{"compound": "Sc2InAlN4", "space_group": "Pm", "method": "GAM", "ΘD (elastic) [K]": 526.2}
{"compound": "MoTeSeF", "space_group": "No. 10", "system": "1/1 superlattice", "method": "PBEsol", "remark": "doubtful: the cells may differ in a second way, such as a distortion that only some of them made, so their differences needn't come from the stated change", "mean density of states in a window of roughly ±0.4 eV centred on EF [states/eV per atom]": 0.425}
{"compound": "Nb₂Pd₃Pt₃", "space_group": "No. 47", "system": "1/1 superlattice", "method": "PBEsol", "ΔEf [eV per atom]": -0.59}
{"compound": "HfTiO", "space_group": "P2/m", "system": "1 + 1 superlattice", "method": "SevenNet-0 (machine-learned potential)", "bulk elastic modulus [GPa]": 224}
{"compound": "Fe3Pt", "space_group": "Pmmn", "method": "PBEsol", "remark": "doubtful", "ΔEf [eV per atom]": -0.04}
{"compound": "Sb₂SSe₂", "system": "isolated sheet, parallel bilayer, Se-on-S stacking", "method": "HSE03", "valence band maximum below the vacuum level [eV]": 5.46}
{"compound": "NbSeS", "space_group": "No. 156", "system": "2/2 superlattice", "method": "GFN1-xTB (tight binding)", "mean density of states in a window of roughly ±0.4 eV centred on EF [states/eV per atom]": 0.975}
{"compound": "RuNiPt₄", "space_group": "No. 38", "method": "PBEsol", "mean density of states in a window of roughly ±0.4 eV centred on EF [states/eV per atom]": 1.609, "spin polarization near the Fermi level [%]": -14.36, "largest on-site spin moment [μ_B]": 0.683}
{"compound": "CaPd₂GeSi", "space_group": "No. 129", "method": "optB86b-vdW", "mean density of states in a window of roughly ±0.4 eV centred on EF [states/eV per atom]": 0.489}
{"compound": "HfPdRuCu", "space_group": "No. 123", "system": "1/1 superlattice", "method": "r2SCAN", "mean atomic volume [Å³ per atom]": 14.9}
{"compound": "Rh2BiSbS2", "space_group": "P21", "system": "4 + 4 superlattice", "method": "PBEsol", "remark": "doubtful", "direction-averaged hole mass mh (harmonic mean) [mₑ]": 0.398}
{"compound": "MgLuAu₂Zn₂", "space_group": "No. 164", "method": "LDA", "mean density of states in a window of roughly ±0.4 eV centred on EF [states/eV per atom]": 0.423}
{"compound": "MoAu₃", "space_group": "No. 139", "method": "LDA", "theoretical band-gap energy [eV]": 0.00}
{"compound": "Hf₄Ir₃Rh₃", "space_group": "No. 65", "system": "1/1 superlattice", "method": "rSCAN", "remark": "doubtful: it includes the strain energy of another functional's geometry", "ΔEf [eV per atom]": -0.85}
{"compound": "CrFeIrPt", "space_group": "Pmm2", "system": "1 + 1 superlattice", "method": "LDA", "remark": "not the ground state", "mean density of states in a window of roughly ±0.4 eV centred on EF [states/eV per atom]": 1.499, "spin polarization near the Fermi level [%]": 4.07, "largest on-site spin moment [μ_B]": 2.787}
{"compound": "ZrSnS₄", "space_group": "No. 82", "method": "PET-OMat-S (machine-learned potential)", "G_VRH [GPa]": 5.86, "E_VRH [GPa]": 14.49, "c11 [GPa]": 14.92, "c12 [GPa]": 1.34, "c13 [GPa]": 9.67, "c33 [GPa]": 22.20}